DFT results

Q: What does PET-OMat-S (machine-learned potential) give for an isolated sheet of tungsten(IV) sulfide (WS2)?
A: The lowest ω_opt(Γ) (< 0 if imaginary) is 286.5 cm-1.

Q: What does WC give for LiCo6N4 [P-6m2] (remark: doubtful: it includes the strain energy of another functional's geometry)?
A: The formation energy from the elements is 0.20 eV/atom.

Q: What does GW (G0W0 from PBE) give for GaAl2PAs2 [I-4m2] (+3% equibiaxial strain in (001), other strain components zero)?
A: The theoretical Eg^dir is 1.653 eV.

Task: estimate the PBEsol result for Zr5C2O3 [R-3m] (at the lattice parameters of Zr5C2N3).
Answer: mean distance to the closest neighbouring atom 2.270 Å and average distance from the O site to its 6 nearest neighbors 2.310 Å

Task: estimate the PBE result for Ag2InVO5 [P4mm].
Answer: average volume per atom 13.9 Å3/atom

Task: estimate the PBEsol result for Pt2Pd3Ge2Si3 [P3m1].
Answer: ρ_calc 9.390 g/cm^3, mean distance to the closest neighbouring atom 2.450 Å, lattice parameter a 3.684 Å, c 14.13 Å and d_avg (Pd site to first-shell neighbours) 2.600 Å

Task: estimate the HSE03 result for trimagnesium diarsenide (Mg3As2) [Pn-3m].
Answer: theoretical E_gap 1.26 eV
Measurements on Mg3As2 (cubic, Ia-3) find a band gap of 2.6 eV.

Task: estimate the PBE result for an isolated sheet of HfTiSe2Te2 (-1% in-plane biaxial strain) (remark: doubtful).
Answer: workfunction 4.94 eV